{"compound": "monolayer of Ga₂S₂Se adopting the α-In₂Se₃ structure, layer sequence S–Ga–Se–Ga–S from top to bottom", "system": "coherent switching, fixed cell", "method": "LDA", "remark": "not checked against measurements; the gap closes away from the polar form, so it's sensitive to the k-mesh", "polarization switching barrier [meV per 5-atom cell]": 62.82}
{"compound": "monolayer of Al₂SSe₂ adopting the α-In₂Se₃ structure, layer sequence Se–Al–S–Al–Se from top to bottom", "system": "coherent switching, fixed cell", "method": "HSE06 on r²SCAN+rVV10 geometries", "remark": "not checked against measurements; not at this method's own saddle", "polarization switching barrier [meV per 5-atom cell]": 213.02}
{"compound": "AlInS₂Se monolayer of the α-In₂Se₃ structure type, stacked S-Al-Se-In-S upward from the bottom", "system": "polar form = fourfold metal below, uniform switching path, fixed lattice constants", "method": "HSE06 on r²SCAN+rVV10 geometries", "remark": "not checked against measurements; not at this method's own saddle", "ferroelectric switching barrier from the polar form [meV per 5-atom cell]": 118.98}